Relaxed structures from a DFT study of interstitial H at the As core of the Frank partial of vacancy type in GaAs (F-43m)

They can include metastable forms and reference structures, such as a clean host or a free molecule. Learned potentials proposed many of the starting structures, and made any amorphous part.

The defect in the dipole's cell (As308Ga308H, charge -1), relaxed in r2SCAN:
617
Lattice="21.3215 -21.2769 -1.8854 20.0624 21.2769 1.9412 0 0 16.0337" pbc="T T T"
Ga 10.265 -3.712 -0.064
Ga 24.005 -14.365 0.047
As 24.026 -11.898 0.043
Ga 26.366 -11.085 0.017
As 26.328 -8.613 0.032
As 19.4 -8.518 0.049
Ga 21.727 -7.778 0.046
Ga 28.555 -7.592 0.017
Ga 14.827 -7.434 0.038
Ga 7.857 -6.696 0.031
As 21.72 -5.329 0.04
As 28.509 -5.187 0.027
As 14.855 -5.006 0.029
Ga 24.022 -4.565 0.036
Ga 17.196 -4.358 0.043
As 7.898 -4.236 0.018
Ga 30.553 -3.864 0.043
Ga 3.348 -3.005 0.022
As 24.1 -2.127 0.028
Ga 29.532 -1.689 0.032
Ga 19.558 -1.191 0.043
Ga 26.359 -1.23 0.016
Ga 12.673 -0.866 0.038
As 3.489 -0.526 0.036
As 37.718 -0.353 0.043
As 19.123 -18.35 0.083
Ga 21.515 -17.593 0.084
As 21.629 -15.132 0.062
Ga 16.967 -14.119 0.068
As 17.025 -11.656 0.059
Ga 19.375 -10.969 0.056
Ga 12.439 -10.438 0.067
As 12.456 -7.987 0.073
As 33.078 -7.405 0.054
Ga 35.283 -6.237 0.063
As 35.286 -3.714 0.055
Ga 37.646 -2.847 0.054
As 17.244 -1.935 0.054
As 12.714 1.442 0.769
As 9.607 9.997 1.927
Ga 27.537 -14.332 2.037
As 27.536 -11.814 2.044
Ga 22.862 -11.072 2.049
Ga 29.732 -10.582 2.017
As 22.87 -8.61 2.048
As 29.774 -8.117 2.041
Ga 25.186 -7.795 2.038
As 8.961 -7.611 2.043
Ga 11.311 -7.013 2.048
As 25.165 -5.337 2.038
As 11.327 -4.534 2.046
Ga 20.619 -4.476 2.046
Ga 27.414 -4.378 2.033
As 4.49 -3.889 2.026
Ga 6.875 -3.247 2.035
As 20.685 -2.037 2.04
As 27.719 -1.946 2.031
Ga 22.993 -1.269 2.035
Ga 16.077 -1.099 2.035
As 7.136 -0.758 2.038
As 34.072 -0.295 2.037
Ga 4.806 0.274 2.008
Ga 38.96 0.449 2.045
Ga 31.876 0.993 2.023
As 22.976 1.16 2.027
As 16.236 1.301 2.034
Ga 25.283 1.941 2.021
Ga 18.505 2.086 2.024
As 4.999 2.771 1.99
Ga 7.429 3.525 2.006
As 32.161 3.472 2.013
Ga 34.549 4.023 2.016
As 25.283 4.346 2.01
As 18.468 4.515 2
Ga 27.633 4.907 2.009
Ga 13.684 5.24 2.027
Ga 20.771 5.284 2
As 7.488 6.103 1.967
As 34.668 6.506 2.004
As 27.721 7.338 1.996
Ga 9.681 7.454 2.038
As 13.979 7.674 1.957
As 20.825 7.721 1.985
Ga 30.103 7.837 1.999
Ga 23.141 8.453 1.989
Ga 16.243 8.559 1.975
As 30.13 10.291 1.989
As 23.178 10.893 1.976
As 16.299 11.018 1.963
Ga 11.696 11.378 1.956
Ga 25.519 11.564 1.98
Ga 18.601 11.843 1.969
As 25.554 14.007 1.968
As 18.635 14.306 1.956
Ga 20.972 15.076 1.962
As 21.041 17.536 1.952
As 22.701 -18.423 2.09
Ga 17.954 -17.499 2.085
As 25.172 -15.17 2.06
As 18.091 -15.023 2.071
Ga 20.46 -14.294 2.066
As 20.516 -11.831 2.059
As 13.564 -11.36 2.061
Ga 15.92 -10.745 2.064
As 15.94 -8.296 2.059
Ga 18.288 -7.647 2.055
Ga 31.898 -6.742 2.056
As 18.303 -5.208 2.05
Ga 13.744 -4.206 2.051
As 31.888 -4.233 2.051
Ga 34.059 -2.917 2.051
As 13.721 -1.821 2.054
As 11.257 4.665 2.074
As 12.683 1.49 3.274
Ga 14.991 2.14 3.934
As 17.51 17.6 3.947
As 19.975 20.864 3.939
Ga 12.447 -10.424 4.049
As 12.46 -7.972 4.03
Ga 28.537 -7.574 4.049
As 21.723 -5.333 4.05
As 28.5 -5.174 4.046
Ga 24.027 -4.572 4.046
Ga 3.352 -2.987 4.02
As 24.1 -2.133 4.044
As 17.238 -1.922 4.029
Ga 29.531 -1.689 4.015
Ga 19.553 -1.182 4.029
Ga 26.358 -1.235 4.042
As 3.5 -0.503 3.992
As 37.715 -0.354 4.047
Ga 1.168 0.382 3.986
As 30.536 0.502 4.032
Ga 35.366 0.519 4.032
As 26.387 1.145 4.036
Ga 21.841 2.002 4.028
As 8.555 2.582 4.037
As 35.629 3.046 4.024
Ga 11.007 3.273 4.03
Ga 3.779 3.63 3.975
As 28.729 4.106 4.033
As 21.879 4.436 4.01
As 15.034 4.539 3.957
Ga 31.121 4.466 4.03
Ga 24.191 5.174 4.026
Ga 17.325 5.342 3.989
As 10.907 6.864 4.027
As 31.218 6.92 4.009
Ga 33.587 7.46 4.012
As 24.259 7.601 3.992
As 17.406 7.775 3.975
Ga 26.602 8.247 3.978
Ga 12.796 8.358 3.976
Ga 19.707 8.565 3.987
As 26.64 10.678 3.978
As 12.91 10.785 3.966
As 19.743 11.014 3.975
Ga 29.017 11.211 3.99
Ga 15.139 11.802 3.966
Ga 22.067 11.767 3.979
As 22.113 14.221 3.968
As 15.16 14.276 3.954
Ga 24.465 14.921 3.976
Ga 17.474 15.133 3.957
Ga 19.876 18.388 3.951
As 19.123 -18.352 4.093
Ga 21.514 -17.597 4.095
As 21.614 -15.134 4.077
Ga 23.979 -14.365 4.068
Ga 16.971 -14.125 4.075
As 24.005 -11.899 4.063
As 17.03 -11.662 4.066
Ga 26.329 -11.069 4.051
Ga 19.382 -10.973 4.066
As 26.315 -8.602 4.053
As 19.404 -8.521 4.059
Ga 21.731 -7.782 4.055
Ga 14.83 -7.416 4.074
As 33.072 -7.409 4.069
Ga 7.863 -6.683 4.051
Ga 35.28 -6.243 4.068
As 14.852 -4.984 4.082
Ga 17.195 -4.345 4.052
As 7.905 -4.216 4.055
Ga 30.551 -3.864 4.053
Ga 10.27 -3.678 4.147
As 35.283 -3.719 4.054
Ga 37.642 -2.85 4.061
Ga 12.692 -0.806 4.056
Ga 8.24 0.089 4.125
As 19.539 1.25 4.057
As 10.347 -1.255 4.775
Ga 28.606 1.816 4.791
Ga 9.553 7.597 5.842
As 7.405 6.184 5.935
As 14.001 7.556 5.943
As 9.543 10.073 5.942
As 8.982 -7.613 6.049
As 4.472 -3.879 6.029
Ga 6.837 -3.199 6.047
As 20.653 -2.041 6.046
As 27.736 -1.943 6.044
Ga 22.967 -1.277 6.043
Ga 16.19 -1.033 6.04
As 34.132 -0.325 6.045
Ga 4.673 0.324 6.014
Ga 31.935 0.873 6.034
As 22.928 1.152 6.031
Ga 25.207 1.903 6.027
Ga 18.352 2.107 6.034
As 4.965 2.807 5.987
As 32.159 3.408 6.022
Ga 7.386 3.621 5.995
Ga 34.535 4.014 6.027
As 25.317 4.33 6.015
As 18.448 4.532 6.011
Ga 27.654 5.044 6.014
Ga 13.854 5.104 6.004
Ga 20.759 5.276 6.009
As 34.669 6.498 6.018
As 27.708 7.438 6.002
As 20.839 7.717 5.986
Ga 30.108 7.857 6.006
Ga 16.248 8.518 5.988
Ga 23.153 8.458 5.993
As 30.14 10.306 5.997
As 23.186 10.898 5.984
As 16.29 10.984 5.968
Ga 11.683 11.381 5.957
Ga 25.531 11.551 5.989
Ga 18.593 11.834 5.976
As 25.564 14.002 5.982
As 18.631 14.298 5.963
Ga 20.97 15.077 5.968
As 21.043 17.54 5.956
As 22.701 -18.423 6.106
Ga 17.953 -17.498 6.094
As 25.156 -15.168 6.084
As 18.092 -15.022 6.084
Ga 20.461 -14.294 6.086
Ga 27.511 -14.327 6.053
As 20.517 -11.831 6.075
As 27.516 -11.812 6.07
As 13.555 -11.339 6.066
Ga 22.862 -11.071 6.076
Ga 15.921 -10.76 6.071
Ga 29.699 -10.569 6.064
As 22.87 -8.609 6.065
As 15.945 -8.318 6.065
As 29.769 -8.107 6.065
Ga 25.184 -7.795 6.066
Ga 18.288 -7.648 6.062
Ga 11.366 -7.125 6.058
Ga 31.895 -6.736 6.07
As 25.166 -5.337 6.056
As 18.299 -5.209 6.056
As 11.413 -4.696 6.056
Ga 20.614 -4.479 6.052
Ga 27.413 -4.374 6.055
As 31.886 -4.226 6.061
Ga 13.743 -4.03 6.065
Ga 34.073 -2.933 6.06
As 13.846 -1.58 6.077
As 6.924 -0.67 6.061
Ga 38.967 0.446 6.052
As 16.013 1.372 6.052
As 12.067 3.443 6.242
As 10.378 -1.22 7.303
Ga 28.604 1.821 7.264
Ga 8.336 0.195 7.926
As 10.673 6.947 7.86
Ga 12.833 8.226 7.938
As 12.881 10.691 7.948
As 19.998 20.867 7.946
Ga 7.871 -6.677 8.044
As 14.851 -4.981 8.042
As 7.92 -4.21 8.025
Ga 10.279 -3.648 7.955
Ga 3.356 -2.979 8.032
As 24.098 -2.127 8.046
Ga 26.357 -1.229 8.036
As 3.5 -0.495 8.04
Ga 1.166 0.382 8.024
As 30.533 0.508 8.032
As 26.386 1.151 8.023
As 19.539 1.252 8.013
Ga 21.84 2.003 8.031
As 8.595 2.808 8.004
As 35.63 3.044 8.031
Ga 3.778 3.633 7.991
As 28.727 4.114 8.001
Ga 10.709 4.432 8.016
As 21.879 4.438 8.016
As 15.085 4.526 8.05
Ga 31.121 4.467 8.009
Ga 24.192 5.175 8
Ga 17.361 5.344 8.042
As 31.218 6.921 8.009
Ga 33.583 7.474 8.015
As 24.26 7.602 8.002
As 17.447 7.775 7.982
Ga 26.604 8.246 8.023
Ga 19.737 8.571 7.988
As 26.642 10.677 8.004
As 19.754 11.019 7.979
Ga 29.016 11.212 8
Ga 15.116 11.764 7.962
Ga 22.075 11.773 7.985
As 22.115 14.227 7.974
As 15.148 14.252 7.958
Ga 24.463 14.929 7.977
Ga 17.466 15.122 7.963
As 17.508 17.595 7.953
Ga 19.88 18.389 7.958
As 19.122 -18.35 8.101
Ga 21.512 -17.593 8.106
As 21.625 -15.132 8.097
Ga 23.996 -14.363 8.104
Ga 16.971 -14.122 8.088
As 24.017 -11.898 8.089
As 17.029 -11.659 8.078
Ga 26.352 -11.083 8.103
Ga 19.379 -10.97 8.077
Ga 12.442 -10.433 8.081
As 26.32 -8.612 8.077
As 19.403 -8.518 8.068
As 12.458 -7.979 8.086
Ga 21.729 -7.778 8.068
Ga 28.539 -7.578 8.08
Ga 14.826 -7.415 8.054
As 33.077 -7.43 8.066
Ga 35.279 -6.252 8.075
As 21.721 -5.329 8.058
As 28.501 -5.176 8.065
Ga 24.023 -4.566 8.058
Ga 17.193 -4.337 8.056
Ga 30.546 -3.856 8.063
As 35.284 -3.725 8.068
Ga 37.642 -2.853 8.069
As 17.23 -1.913 8.066
Ga 29.527 -1.683 8.051
Ga 19.547 -1.181 8.058
Ga 12.696 -0.616 8.052
As 37.716 -0.357 8.059
Ga 35.368 0.518 8.056
Ga 14.933 2.123 8.165
As 12.577 1.722 8.8
Ga 9.462 7.583 9.837
Ga 11.701 11.348 9.95
Ga 13.737 -4.146 10.048
As 4.505 -3.872 10.032
Ga 6.892 -3.212 10.023
As 13.698 -1.75 10.036
As 7.171 -0.704 9.995
Ga 4.816 0.285 10.018
Ga 31.877 0.993 10.041
As 22.971 1.165 10.038
Ga 25.279 1.944 10.036
Ga 18.504 2.088 10.044
As 4.974 2.785 10.008
As 32.161 3.472 10.029
Ga 7.379 3.566 9.995
Ga 34.55 4.023 10.033
As 25.278 4.35 10.025
As 18.491 4.518 10.041
Ga 27.63 4.908 10.025
Ga 20.789 5.288 10.029
As 7.384 6.146 9.955
As 34.67 6.505 10.021
As 27.722 7.339 10.013
As 14.08 7.675 9.951
As 20.844 7.726 10.001
Ga 30.104 7.838 10.015
Ga 23.156 8.46 10.005
Ga 16.327 8.588 9.973
As 9.54 10.049 9.962
As 30.134 10.291 10.005
As 23.19 10.902 9.992
As 16.314 11.031 9.969
Ga 25.53 11.576 9.996
Ga 18.617 11.857 9.978
As 25.568 14.021 9.983
As 18.643 14.314 9.97
Ga 20.98 15.088 9.976
As 21.048 17.548 9.967
As 22.701 -18.426 10.111
Ga 17.954 -17.501 10.105
As 25.202 -15.18 10.112
As 18.091 -15.025 10.094
Ga 27.586 -14.354 10.108
Ga 20.459 -14.296 10.098
As 20.512 -11.832 10.085
As 27.579 -11.835 10.109
As 13.563 -11.36 10.074
Ga 22.856 -11.07 10.088
Ga 15.919 -10.743 10.076
As 22.868 -8.608 10.075
As 15.94 -8.293 10.067
As 29.79 -8.146 10.071
Ga 25.183 -7.793 10.078
As 8.966 -7.607 10.054
Ga 18.286 -7.642 10.068
Ga 11.316 -7.003 10.059
Ga 31.894 -6.741 10.065
As 25.162 -5.335 10.065
As 18.301 -5.202 10.06
As 11.33 -4.52 10.053
Ga 20.616 -4.471 10.06
Ga 27.409 -4.369 10.066
As 31.888 -4.23 10.059
Ga 34.06 -2.916 10.063
As 20.68 -2.032 10.051
As 27.716 -1.939 10.056
Ga 22.988 -1.264 10.05
Ga 16.069 -1.08 10.062
As 34.073 -0.295 10.051
Ga 38.959 0.449 10.059
As 16.233 1.318 10.051
Ga 13.975 5.274 10.073
Ga 29.811 -10.625 10.182
As 11.564 4.744 10.415
As 12.75 1.446 11.341
As 10.878 6.835 11.656
Ga 12.894 8.319 11.943
As 12.459 -7.976 12.039
As 7.899 -4.226 12.048
Ga 3.35 -3 12.027
As 17.238 -1.924 12.043
Ga 29.533 -1.691 12.029
Ga 19.554 -1.184 12.047
As 3.493 -0.521 11.988
Ga 1.167 0.379 11.999
As 30.537 0.5 12.049
Ga 35.367 0.519 12.048
Ga 21.848 2.003 12.045
Ga 15.025 2.127 11.986
As 8.544 2.514 11.997
As 35.629 3.046 12.042
Ga 3.779 3.618 12.009
As 28.728 4.105 12.048
As 21.887 4.437 12.038
Ga 31.12 4.466 12.045
Ga 24.198 5.176 12.048
Ga 17.371 5.343 12.048
As 31.218 6.92 12.025
Ga 33.586 7.459 12.026
As 24.262 7.604 12.013
As 17.435 7.777 11.992
Ga 26.605 8.25 11.997
Ga 19.732 8.571 12.004
As 26.643 10.681 11.995
As 12.891 10.76 11.973
As 19.751 11.021 11.988
Ga 29.02 11.214 12.005
Ga 15.133 11.781 11.97
Ga 22.075 11.775 11.993
As 22.122 14.231 11.982
As 15.157 14.262 11.965
Ga 24.475 14.934 11.987
Ga 17.472 15.126 11.971
As 17.507 17.596 11.961
Ga 19.874 18.386 11.966
As 19.973 20.863 11.954
As 19.126 -18.351 12.112
Ga 21.519 -17.599 12.118
As 21.629 -15.136 12.103
Ga 24.002 -14.371 12.107
Ga 16.965 -14.125 12.092
As 24.017 -11.903 12.09
As 17.023 -11.661 12.081
Ga 26.352 -11.09 12.093
Ga 19.373 -10.97 12.084
Ga 12.447 -10.426 12.062
As 26.329 -8.615 12.077
As 19.398 -8.518 12.074
Ga 21.724 -7.777 12.074
Ga 28.556 -7.588 12.077
Ga 14.826 -7.412 12.076
As 33.09 -7.374 12.065
Ga 7.859 -6.691 12.057
Ga 35.291 -6.225 12.076
As 21.718 -5.329 12.065
As 28.507 -5.184 12.066
As 14.85 -4.978 12.068
Ga 24.019 -4.563 12.065
Ga 17.195 -4.347 12.065
Ga 30.554 -3.866 12.067
As 35.29 -3.707 12.066
Ga 37.647 -2.843 12.076
As 24.096 -2.126 12.059
Ga 26.354 -1.229 12.061
Ga 12.679 -0.841 12.093
As 37.718 -0.35 12.063
Ga 8.232 0.028 12.123
As 26.384 1.15 12.052
As 19.547 1.247 12.071
Ga 11.018 3.012 12.066
As 15.082 4.524 12.085
Ga 10.267 -3.709 12.159
As 10.338 -1.296 12.8
Ga 28.605 1.816 12.806
Ga 9.97 6.153 13.863
As 9.787 9.839 13.923
Ga 29.863 -10.671 13.977
As 4.451 -3.907 14.043
Ga 6.819 -3.26 14.048
As 6.887 -0.754 14.038
Ga 4.64 0.256 14.029
Ga 31.936 0.872 14.049
As 22.932 1.152 14.049
Ga 25.21 1.905 14.046
As 4.947 2.719 14.007
Ga 7.369 3.418 14.013
As 32.157 3.408 14.038
Ga 34.534 4.014 14.044
As 25.323 4.331 14.035
Ga 27.658 5.043 14.031
Ga 20.773 5.276 14.043
As 7.471 5.916 13.962
As 34.665 6.498 14.035
As 27.708 7.438 14.02
As 14.013 7.615 13.974
As 20.834 7.717 14.014
Ga 30.107 7.858 14.023
Ga 16.276 8.546 13.987
Ga 23.15 8.457 14.015
As 30.139 10.307 14.013
As 23.182 10.896 14.001
As 16.294 11.007 13.983
Ga 11.635 11.43 13.951
Ga 25.527 11.549 14.005
Ga 18.599 11.84 13.987
As 25.559 13.999 13.996
As 18.634 14.303 13.979
Ga 20.972 15.076 13.982
As 21.042 17.537 13.97
As 22.715 -18.426 14.124
Ga 17.952 -17.498 14.112
As 25.235 -15.183 14.09
As 18.087 -15.021 14.099
Ga 27.645 -14.375 14.097
Ga 20.455 -14.294 14.098
As 27.609 -11.85 14.06
As 20.511 -11.83 14.088
As 13.551 -11.34 14.083
Ga 22.855 -11.067 14.085
Ga 15.916 -10.758 14.083
As 22.868 -8.605 14.076
As 15.94 -8.316 14.072
As 29.81 -8.177 14.062
Ga 25.183 -7.788 14.07
Ga 18.283 -7.651 14.077
As 8.974 -7.618 14.064
Ga 11.362 -7.15 14.072
Ga 31.896 -6.746 14.075
As 25.164 -5.331 14.066
As 18.297 -5.214 14.07
As 11.413 -4.73 14.066
Ga 20.611 -4.48 14.069
Ga 27.414 -4.37 14.064
As 31.891 -4.229 14.074
Ga 13.75 -4.087 14.072
Ga 34.075 -2.933 14.075
As 20.656 -2.044 14.061
As 27.737 -1.941 14.057
As 13.859 -1.647 14.078
Ga 22.968 -1.276 14.06
Ga 16.2 -1.065 14.069
As 34.133 -0.325 14.062
Ga 38.97 0.447 14.07
As 16.049 1.342 14.076
Ga 18.383 2.097 14.058
As 11.5 4.179 14.121
As 18.463 4.524 14.062
Ga 13.812 5.179 14.063
As 10.332 -1.298 15.325
Ga 28.606 1.819 15.279
As 10.84 7.293 15.871
Ga 8.215 0.019 15.966
Ga 1.168 0.38 16.043
As 30.534 0.504 16.048
As 26.388 1.15 16.04
As 19.552 1.241 16.038
As 8.528 2.494 16.036
As 35.629 3.044 16.048
Ga 3.802 3.615 16.014
As 28.729 4.112 16.019
As 21.892 4.433 16.041
Ga 31.122 4.467 16.027
Ga 24.2 5.173 16.021
Ga 17.297 5.338 16.05
As 31.217 6.921 16.026
Ga 33.58 7.474 16.032
As 24.257 7.6 16.023
As 17.401 7.772 16.011
Ga 26.601 8.244 16.041
Ga 12.956 8.517 15.951
Ga 19.705 8.559 16.011
As 26.636 10.673 16.021
As 12.925 10.905 15.954
As 19.736 11.008 15.997
Ga 29.01 11.208 16.016
Ga 15.171 11.846 15.99
Ga 22.06 11.759 16.003
As 22.1 14.212 15.991
As 15.173 14.31 15.974
Ga 24.448 14.907 15.994
Ga 17.488 15.149 15.982
As 17.519 17.614 15.97
Ga 19.889 18.395 15.975
As 20.003 20.87 15.963
Ga 35.367 0.517 16.074
Ga 21.851 1.999 16.052
As 14.983 4.537 16.092
Ga 15.008 2.139 16.161
H 11.677 6.071 16.202
Ga 10.968 3.123 16.267
